First-principles data

According to r²SCAN+rVV10, CdZnTe2 (I-42d) has a density of 5.72 g/cm³, an energy above competing phases of 3 meV/atom and a cohesive energy of 2.51 eV/atom.
At the r²SCAN level, BaTiTeO6 (P-31c) shows a density of 4.98 g/cm³, an energy above competing phases of -45 meV/atom and a cohesive energy of 5.35 eV/atom.
According to r²SCAN, Hf5TiN5 (C2/m) has a density of 12.45 g/cm³, an energy above competing phases of 71 meV/atom, a cohesive energy of 7.22 eV/atom and a states at Fermi level of 0.34 per eV per atom.
According to r²SCAN+U, LuVO3 (Pnma) has a density of 8.31 g/cm³ and an energy above competing phases of -21 meV/atom.
At the r²SCAN+U level, Zn2Fe(PO4)2 (P21/c) shows a density of 3.83 g/cm³ and an energy above competing phases of -4 meV/atom.
At the r²SCAN level, CaMg8Cu4 (I4/mmm) shows a density of 3.33 g/cm³, an energy above competing phases of 44 meV/atom, a cohesive energy of 2.48 eV/atom and a states at Fermi level of 0.41 per eV per atom.
According to r²SCAN, shimazakiite-4O (dicalcium diborate) has a density of 2.79 g/cm³, an energy above competing phases of -2 meV/atom and a cohesive energy of 6.48 eV/atom. Measurements on Ca2B2O5 (P21/c) find a density of 2.85 g/cm³.
According to r²SCAN, scheelite-type caesium pertechnetate has a density of 3.83 g/cm³, an energy above competing phases of 5 meV/atom and a cohesive energy of 4.89 eV/atom.
According to r²SCAN, Ba3O2(SO4) (Cmc21) has a density of 4.53 g/cm³ and a cohesive energy of 5.14 eV/atom.
At the r²SCAN level, HoNi4Zn8 (I4/mmm) shows a density of 8.64 g/cm³, an energy above competing phases of -4 meV/atom and a states at Fermi level of 0.50 per eV per atom.
According to r²SCAN+rVV10, NaTe (Pbcn) has a density of 4.21 g/cm³, an energy above competing phases of 2 meV/atom and a cohesive energy of 2.67 eV/atom.
According to r²SCAN+rVV10, Ag2PbHgSeS3 (Cm) has a density of 6.43 g/cm³, an energy above competing phases of 121 meV/atom, a cohesive energy of 2.93 eV/atom and a states at Fermi level of 0.04 per eV per atom.
At the r²SCAN+rVV10 level, Y3PtO (Cmcm) shows a density of 7.76 g/cm³, an energy above competing phases of 48 meV/atom, a cohesive energy of 6.24 eV/atom and a states at Fermi level of 0.67 per eV per atom.
According to r²SCAN, Fe7Co24Sn (Pm-3m) has a density of 8.83 g/cm³, an energy above competing phases of 121 meV/atom, a cohesive energy of 4.64 eV/atom and a states at Fermi level of 0.49 per eV per atom.
At the r²SCAN level, Cs2RbYF6 (Fm-3m) shows a density of 4.09 g/cm³, an energy above competing phases of 11 meV/atom and a cohesive energy of 4.72 eV/atom.
According to r²SCAN, LaNi3B (Imma) has a density of 7.55 g/cm³, an energy above competing phases of -37 meV/atom, a cohesive energy of 5.25 eV/atom and a states at Fermi level of 0.52 per eV per atom.
At the r²SCAN level, Sc3Os2Tl (P4/mmm) shows a density of 10.74 g/cm³, an energy above competing phases of 6 meV/atom, a cohesive energy of 5.53 eV/atom and a states at Fermi level of 0.42 per eV per atom.
At the r²SCAN level, Zr3Mn4Si4 (Immm) shows a density of 5.86 g/cm³, an energy above competing phases of 34 meV/atom, a cohesive energy of 5.09 eV/atom and a states at Fermi level of 0.40 per eV per atom.
At the r²SCAN level, Ba2Mg(PO4)2 (P2_1/c) shows a density of 4.26 g/cm³, an energy above competing phases of 4 meV/atom and a cohesive energy of 5.77 eV/atom.
At the r²SCAN level, Rh2Be2Zn (I4/mmm) shows a density of 8.56 g/cm³, an energy above competing phases of 70 meV/atom, a cohesive energy of 4.53 eV/atom and a states at Fermi level of 0.29 per eV per atom.
According to r²SCAN+rVV10, SrIrBe (P4/nmm) has a density of 8.21 g/cm³, an energy above competing phases of 186 meV/atom, a cohesive energy of 4.71 eV/atom and a states at Fermi level of 0.46 per eV per atom.
According to r²SCAN, Lu8Y7GaO24 (P-3m1) has a density of 7.19 g/cm³, an energy above competing phases of 129 meV/atom and a cohesive energy of 6.99 eV/atom.
At the r²SCAN level, Sr2AlWO6 (Fm-3m) shows a density of 6.89 g/cm³, an energy above competing phases of 45 meV/atom, a cohesive energy of 6.22 eV/atom and a states at Fermi level of 0.33 per eV per atom.
At the r²SCAN level, CaPd3Si2 (C2/m) shows a density of 6.85 g/cm³, a cohesive energy of 4.74 eV/atom and a states at Fermi level of 0.395 per eV per atom.